Q: What does ωB97M-V/SMD//B3LYP-D4 give for the reaction in water of the OH⁻ anion with the silicon nitride model compound SiF3-NHSiH3 to break the Si–N bond (associative pathway, 2 additional explicit waters, etchant concentration 1 mol/L) (remark: this method missed its lab check)?
A: The electronic energy of the reactant complex relative to the separated reactants is -64.0 kJ/mol, the electronic energy of the first transition state relative to the separated reactants (Si-O forms and H transfer) is -33.2 kJ/mol, the electronic energy of the first intermediate relative to the separated reactants (adduct) is -159.4 kJ/mol, the electronic energy of the second transition state relative to the separated reactants (H transfer) is -82.7 kJ/mol, the electronic energy of the second intermediate relative to the separated reactants (adduct) is -89.7 kJ/mol and the electronic energy of the third transition state relative to the separated reactants (Si-N breaks and H transfer) is -89.4 kJ/mol.

Task: estimate the ωB97M-V/SMD//B3LYP-D4 result for Si–N bond cleavage by HF at SiF2-NH in the SiF2NH(SiH2NH)3 ring (silicon nitride cluster model) in aqueous solution (associative pathway, 3 additional explicit waters, etchant concentration 1 mol/L) (remark: this method missed its lab check).
Answer: electronic energy of the reactant complex relative to the separated reactants -30.2 kJ/mol, electronic energy of the first transition state relative to the separated reactants (Si-F forms and H transfer) -18.7 kJ/mol, electronic energy of the first intermediate relative to the separated reactants (adduct) -77.8 kJ/mol, electronic energy of the second transition state relative to the separated reactants (H transfer) -55.4 kJ/mol, electronic energy of the second intermediate relative to the separated reactants (adduct) -81.7 kJ/mol and electronic energy of the third transition state relative to the separated reactants (Si-O forms) -56.6 kJ/mol

Q: What does ωB97M-V/SMD//B3LYP-D4 give for the aqueous cleavage of the B-O bond of B(OH)2-OSi(OH)3 (a cluster model of borosilicate glass) by HF (1 further explicit water, etchant at 1 mol/L, associative path) (remark: this method missed its lab check)?
A: The electronic energy of the reactant complex relative to the separated reactants is -27.8 kJ/mol, the electronic energy of the first transition state relative to the separated reactants (B-F forms and H transfer) is 6.0 kJ/mol, the electronic energy of the first intermediate relative to the separated reactants (adduct) is -3.9 kJ/mol, the electronic energy of the second transition state relative to the separated reactants (H transfer) is 8.9 kJ/mol, the electronic energy of the second intermediate relative to the separated reactants (adduct) is -41.9 kJ/mol and the electronic energy of the third transition state relative to the separated reactants (2 H transfers) is 3.6 kJ/mol.

Task: estimate the ωB97M-V/SMD//B3LYP-D4 result for the breaking of the Si-O bond in a cluster model of SiO2, Si(OSiH3)(OH)2-OH, by HF with H3O⁺ participation in the aqueous phase (3 extra explicit H2O, [preassociated etchant] = 1 M, associative mechanism) (remark: this method missed its lab check).
Answer: electronic energy of the reactant complex relative to the separated reactants -41.8 kJ/mol

Task: estimate the ωB97M-V/SMD//B3LYP-D4 result for the aqueous cleavage of the Si-C bond of Si(OH)3-CH2F (a cluster model of a low-k film, as made or after a plasma) by water (3 further explicit waters, in pure water, associative path) (remark: this method missed its lab check).
Answer: electronic energy of the reactant complex relative to the separated reactants -39.8 kJ/mol, electronic energy of the first transition state relative to the separated reactants (Si-O forms and 2 H transfers) 27.3 kJ/mol, electronic energy of the intermediate relative to the separated reactants (adduct) 20.2 kJ/mol, electronic energy of the second transition state relative to the separated reactants (Si-C breaks and 2 H transfers) 122.1 kJ/mol and electronic energy of the product complex relative to the separated reactants -146.8 kJ/mol

Task: estimate the ωB97M-V/SMD//B3LYP-D4 result for the reaction Ge(GeH3)(OH)2-GeH3 + HF2⁻ (Ge-Ge cleavage, aqueous, Ge cluster model) (associative pathway, 3 additional explicit waters, etchant concentration 1 mol/L) (remark: this method missed its lab check).
Answer: electronic energy of the reactant complex relative to the separated reactants -48.8 kJ/mol, electronic energy of the first intermediate relative to the separated reactants (adduct) -24.3 kJ/mol, electronic energy of the second transition state relative to the separated reactants (Ge-Ge breaks) 45.8 kJ/mol, electronic energy of the second intermediate relative to the separated reactants (with the bond broken and a new group on the center) 43.9 kJ/mol and electronic energy of the third transition state relative to the separated reactants (H transfer) 55.7 kJ/mol

Task: estimate the ωB97M-V/SMD//B3LYP-D4 result for the aqueous cleavage of the Si-H bond of Si-H at a corner of a ten-atom cage cut from silicon and capped with H, as on a (111) face (a cluster model of silicon) by water (helped by H3PO4) (3 further explicit waters, etchant at 1 mol/L, associative path) (remark: this method missed its lab check).
Answer: electronic energy of the reactant complex relative to the separated reactants -33.0 kJ/mol, electronic energy of the first transition state relative to the separated reactants (Si-O forms and H transfer) 101.1 kJ/mol, electronic energy of the intermediate relative to the separated reactants (adduct) 103.6 kJ/mol, electronic energy of the second transition state relative to the separated reactants (Si-H breaks and 2 H transfers) 113.0 kJ/mol and electronic energy of the product complex relative to the separated reactants -47.2 kJ/mol

Task: estimate the ωB97M-V/SMD//B3LYP-D4 result for the aqueous cleavage of the Si-C bond of SiF3-CH2SiH3 (a cluster model of SiC or SiCO) by F⁻ with NH4⁺ (3 extra explicit H2O, [preassociated etchant] = 1 M, associative mechanism) (remark: this method missed its lab check).
Answer: electronic energy of the reactant complex relative to the separated reactants -6.6 kJ/mol, electronic energy of the first transition state relative to the separated reactants (Si-F forms and Si-O forms) 10.7 kJ/mol, electronic energy of the intermediate relative to the separated reactants (adduct) -64.6 kJ/mol, electronic energy of the second transition state relative to the separated reactants (Si-C breaks and H transfer) 48.1 kJ/mol and electronic energy of the product complex relative to the separated reactants -162.1 kJ/mol

Task: estimate the ωB97M-V/SMD//B3LYP-D4 result for the aqueous oxidation of the Si-Si bond of SiH(OH)2-SiH3 (a cluster model of silicon) by ClO⁻ (3 further explicit waters, etchant at 1 mol/L, multistep oxidation) (remark: this method missed its lab check).
Answer: electronic energy of the reactant complex relative to the separated reactants -59.0 kJ/mol, electronic energy of the first transition state relative to the separated reactants (Si-O forms) -35.6 kJ/mol, electronic energy of the intermediate relative to the separated reactants (adduct) -49.4 kJ/mol, electronic energy of the second transition state relative to the separated reactants (Si-O forms, Si-Si breaks and O-Cl breaks) -30.6 kJ/mol and electronic energy of the product complex relative to the separated reactants -604.3 kJ/mol

Q: What does ωB97M-V/SMD//B3LYP-D4 give for Si-N bond breaking by H2O in the water-solvated SiF3-NHSi(CH3)3 cluster model of SiCN (in neat water with 3 additional explicit waters, associative route) (remark: this method missed its lab check)?
A: The electronic energy of the reactant complex relative to the separated reactants is -24.6 kJ/mol, the electronic energy of the first transition state relative to the separated reactants (Si-O forms) is -28.7 kJ/mol, the electronic energy of the first intermediate relative to the separated reactants (adduct) is -37.4 kJ/mol, the electronic energy of the second transition state relative to the separated reactants (H transfer) is -25.3 kJ/mol, the electronic energy of the second intermediate relative to the separated reactants (adduct) is -38.1 kJ/mol and the electronic energy of the third transition state relative to the separated reactants (H transfer) is -37.6 kJ/mol.

Task: estimate the ωB97M-V/SMD//B3LYP-D4 result for Si–O bond scission of Si(CH3)2–O by aqueous HF2⁻ in cyclic Si(CH3)2O(SiH2O)2 (cluster model for a low-dielectric-constant organosilicate) (associative pathway, 3 additional explicit waters, etchant concentration 1 mol/L) (remark: this method missed its lab check).
Answer: electronic energy of the reactant complex relative to the separated reactants -26.3 kJ/mol, electronic energy of the first transition state relative to the separated reactants (Si-F forms) 28.4 kJ/mol, electronic energy of the intermediate relative to the separated reactants (adduct) -0.4 kJ/mol, electronic energy of the second transition state relative to the separated reactants (Si-O breaks and H transfer) 10.2 kJ/mol and electronic energy of the product complex relative to the separated reactants -48.9 kJ/mol

Q: What does ωB97M-V/SMD//B3LYP-D4 give for the breaking of the Ge-Si bond in a cluster model of SiGe, GeH2(SiH3)-SiH3, on reaction with OH⁻ in the aqueous phase (6 additional explicit water molecules, 1 M etchant, direct pathway without adduct formation) (remark: this method missed its lab check)?
A: The electronic energy of the reactant complex relative to the separated reactants is -20.6 kJ/mol, the electronic energy of the intermediate relative to the separated reactants (with the bond broken and a new group on the center) is 49.4 kJ/mol, the electronic energy of the second transition state relative to the separated reactants (H transfer) is 77.6 kJ/mol and the electronic energy of the product complex relative to the separated reactants is -21.5 kJ/mol.

Task: estimate the ωB97M-V/SMD//B3LYP-D4 result for the aqueous oxidation of the Ge-Si bond of Ge(OH)2-Si on an edge of a ten-atom cage cut from silicon and capped with H, as on a (100) face, with Si elsewhere (a cluster model of SiGe) by peracetic acid (3 further explicit waters, etchant at 1 mol/L, multistep oxidation) (remark: this method missed its lab check).
Answer: electronic energy of the reactant complex relative to the separated reactants -52.8 kJ/mol, electronic energy of the first transition state relative to the separated reactants (Si-O forms) 36.0 kJ/mol, electronic energy of the intermediate relative to the separated reactants (with the bond whole) 3.9 kJ/mol, electronic energy of the second transition state relative to the separated reactants (Ge-O forms, Ge-Si breaks and O-O breaks) 13.4 kJ/mol and electronic energy of the product complex relative to the separated reactants -493.8 kJ/mol

Q: What does ωB97M-V/SMD//B3LYP-D4 give for the aqueous cleavage of the Si-Si bond of SiF3-SiF3 (a cluster model of silicon) by F⁻ (3 further explicit waters, etchant at 1 mol/L, associative path) (remark: this method missed its lab check)?
A: The electronic energy of the reactant complex relative to the separated reactants is -51.1 kJ/mol, the electronic energy of the first intermediate relative to the separated reactants (adduct) is -122.8 kJ/mol, the electronic energy of the second transition state relative to the separated reactants (Si-F forms and 3 H transfers) is -108.3 kJ/mol, the electronic energy of the second intermediate relative to the separated reactants (adduct) is -160.9 kJ/mol, the electronic energy of the third transition state relative to the separated reactants (Si-Si breaks) is -117.3 kJ/mol and the electronic energy of the third intermediate relative to the separated reactants (with the bond broken and a new group on the center) is -124.6 kJ/mol.

Task: estimate the ωB97M-V/SMD//B3LYP-D4 result for hydrolytic B-O cleavage of B(OH)2-OSi(OH)3 (a cluster representing borosilicate glass) by aqueous acid (H3O⁺) (associative pathway, 4 additional explicit waters, etchant concentration 1 mol/L) (remark: this method missed its lab check; probably too high, as the hydronium must stay beside the bond).
Answer: electronic energy of the reactant complex relative to the separated reactants -45.8 kJ/mol, electronic energy of the first transition state relative to the separated reactants (B-O forms) -15.0 kJ/mol, electronic energy of the first intermediate relative to the separated reactants (adduct) -29.8 kJ/mol, electronic energy of the second transition state relative to the separated reactants (H transfer) -10.1 kJ/mol, electronic energy of the second intermediate relative to the separated reactants (adduct) -10.6 kJ/mol and electronic energy of the third transition state relative to the separated reactants (B-O breaks and H transfer) -6.0 kJ/mol

Q: What does ωB97M-V/SMD//B3LYP-D4 give for the aqueous Hf(OH)3-OHf(OH)3 + H2O2 reaction (Hf–O cleaved, etchant O–O bond preserved, HfO2 cluster model) (3 additional explicit water molecules, 1 M etchant, pathway in which the metal first binds the incoming group) (remark: this method missed its lab check; includes the metal's uptake of water; the metal may hold too few waters; forms with a further bridge, which can be much lower, were left out)?
A: The electronic energy of the reactant complex relative to the separated reactants is -159.7 kJ/mol, the electronic energy of the first transition state relative to the separated reactants (Hf-O forms) is -160.7 kJ/mol, the electronic energy of the first intermediate relative to the separated reactants (with the bond whole and a new group other than water on the metal) is -166.1 kJ/mol, the electronic energy of the second transition state relative to the separated reactants (H transfer) is -164.6 kJ/mol, the electronic energy of the second intermediate relative to the separated reactants (with the bond whole and a new group other than water on the metal) is -192.0 kJ/mol and the electronic energy of the third transition state relative to the separated reactants (H transfer) is -189.2 kJ/mol.

Q: What does ωB97M-V/SMD//B3LYP-D4 give for Ge-O bond breaking by H2O in the water-solvated Ge(OH)3-OGe(OH)3 cluster model of GeO2 (no further explicit waters, etchant at 1 mol/L, direct path with no adduct) (remark: this method missed its lab check)?
A: The electronic energy of the reactant complex relative to the separated reactants is -31.0 kJ/mol, the electronic energy of the transition state relative to the separated reactants (Ge-O forms, Ge-O breaks and H transfer) is 73.0 kJ/mol and the electronic energy of the product complex relative to the separated reactants is -27.0 kJ/mol.

Task: estimate the ωB97M-V/SMD//B3LYP-D4 result for the rupture of the W–N bond of WO2(OH)-NHWO2OH (a molecular model of the oxidised surface of tungsten nitride) by the OH⁻ anion in water (explicit solvation by 3 extra waters, 1 molar etchant, hydrolytic mechanism) (remark: this method missed its lab check; includes the metal's uptake of water; the metal may hold too few waters; forms with a further bridge, which can be much lower, were left out).
Answer: electronic energy of the reactant complex relative to the separated reactants -214.8 kJ/mol, electronic energy of the transition state relative to the separated reactants (W-N breaks) -192.1 kJ/mol and electronic energy of the product complex relative to the separated reactants -275.0 kJ/mol